crystal & space group & system & functional & work function Φ [eV] \\
\hline
MoPt₂(001) slab & Immm, #71 & - & r2SCAN+rVV10 & 5.56 \\
Sr₂Pt₄In₃(111) slab & Cmce, #64 & - & r2SCAN meta-GGA & 3.03 \\
CdSn₂As₂(10-11) slab & R-3m, #166 & - & r2SCAN+rVV10 & 4.68 \\
Cs3In2Sb2 & Immm & (013) surface & r2SCAN+rVV10 & 2.24 \\
ScTi₄N₅(105) slab & Immm, #71 & - & r2SCAN meta-GGA & 2.51 \\
pyrochlore thallium iridate(110) slab & - & - & r2SCAN meta-GGA & 5.34 \\
hexagonal iron germanide(10-10) slab & P6/mmm, #191 & - & r2SCAN meta-GGA & 4.55 \\
YCu₂(011) slab & Imma, #74 & - & r2SCAN meta-GGA & 3.02 \\
La₂InTe(010) slab & Cmcm, #63 & - & r2SCAN meta-GGA & 3.24 \\
Zr6Tc5Au & P-3m1 & (01-13) surface & r2SCAN meta-GGA & 4.10 \\
NbW3 & Fm-3m & (211) surface & r2SCAN+rVV10 & 4.19 \\
TmNiGe & Pnma & (101) surface, no spin & r2SCAN meta-GGA & 3.18 \\